Formula; Space group; Theory; Remark; Result
O3PbTi; #11; r²SCAN; -; "stiffness matrix element C11 117 GPa; stiffness matrix element C12 52.2 GPa; stiffness matrix element C13 21.9 GPa; stiffness matrix element C22 156 GPa; stiffness matrix element C23 39.6 GPa; stiffness matrix element C33 65.0 GPa"
Nb5Ru; #65; r²SCAN; -; "stiffness matrix element C11 267 GPa; stiffness matrix element C12 192 GPa; stiffness matrix element C13 135 GPa; stiffness matrix element C22 283 GPa; stiffness matrix element C23 136 GPa; stiffness matrix element C33 333 GPa"
NNbO; #1; r²SCAN; -; "stiffness matrix element C11 413 GPa; stiffness matrix element C12 138 GPa; stiffness matrix element C13 170 GPa; stiffness matrix element C22 431 GPa; stiffness matrix element C23 162 GPa; stiffness matrix element C33 493 GPa"
O6Se2V; #14; r²SCAN+U; -; "stiffness matrix element C44 52.3 GPa; stiffness matrix element C55 31.8 GPa; stiffness matrix element C66 16.1 GPa; stiffness matrix element C15 4.5 GPa; stiffness matrix element C25 3.9 GPa; stiffness matrix element C35 5.0 GPa"
CsCoCl3·2H2O; #54; r²SCAN+U; -; "stiffness matrix element C44 5.2 GPa; stiffness matrix element C55 9.4 GPa; stiffness matrix element C66 7.4 GPa"
Y6Se5; C2/m; r²SCAN+rVV10; -; stiffness matrix element C46 15.6 GPa
GeSbSe2Y4; #10; r²SCAN+rVV10; -; "stiffness matrix element C44 60.8 GPa; stiffness matrix element C55 59.9 GPa; stiffness matrix element C66 49.7 GPa; stiffness matrix element C15 -19.1 GPa; stiffness matrix element C25 17.4 GPa; stiffness matrix element C35 1.3 GPa"
Au2IrTi2; #65; r²SCAN; elastically unstable; "stiffness matrix element C11 261 GPa; stiffness matrix element C12 137 GPa; stiffness matrix element C13 102 GPa; stiffness matrix element C22 245 GPa; stiffness matrix element C23 118 GPa; stiffness matrix element C33 251 GPa"
PdRhSe4Ti; #8; r²SCAN; -; "stiffness matrix element C44 40.1 GPa; stiffness matrix element C55 38.7 GPa; stiffness matrix element C66 1.3 GPa; stiffness matrix element C15 -5.2 GPa; stiffness matrix element C25 9.6 GPa; stiffness matrix element C35 6.0 GPa"
Sr13Ni2; P-1; r²SCAN; -; "stiffness matrix element C45 -0.9 GPa; stiffness matrix element C46 1.6 GPa; stiffness matrix element C56 1.1 GPa"
BaPtSr2; #9; r²SCAN; -; "stiffness matrix element C44 11.0 GPa; stiffness matrix element C55 10.9 GPa; stiffness matrix element C66 10.2 GPa; stiffness matrix element C15 2.7 GPa; stiffness matrix element C25 -2.8 GPa; stiffness matrix element C35 0.0 GPa"
MnGa2TeO8; Cmmm; r²SCAN+U; -; "stiffness matrix element C11 560 GPa; stiffness matrix element C12 26.0 GPa; stiffness matrix element C13 126 GPa; stiffness matrix element C22 281 GPa; stiffness matrix element C23 145 GPa; stiffness matrix element C33 491 GPa"
Eu2H10Mg3; #12; r²SCAN; -; stiffness matrix element C46 3.0 GPa
AlBaSn3; #63; r²SCAN; -; "stiffness matrix element C11 68.4 GPa; stiffness matrix element C12 20.7 GPa; stiffness matrix element C13 53.1 GPa; stiffness matrix element C22 85.8 GPa; stiffness matrix element C23 24.7 GPa; stiffness matrix element C33 61.8 GPa"
Bi2La3Y; #115; r²SCAN+rVV10; -; "stiffness matrix element C11 77.9 GPa; stiffness matrix element C12 43.6 GPa; stiffness matrix element C13 31.3 GPa; stiffness matrix element C33 98.8 GPa; stiffness matrix element C44 20.9 GPa; stiffness matrix element C66 39.3 GPa"
Hf2Ir3Y; #123; r²SCAN; -; "stiffness matrix element C11 185 GPa; stiffness matrix element C12 173 GPa; stiffness matrix element C13 154 GPa; stiffness matrix element C33 270 GPa; stiffness matrix element C44 55.2 GPa; stiffness matrix element C66 71.7 GPa"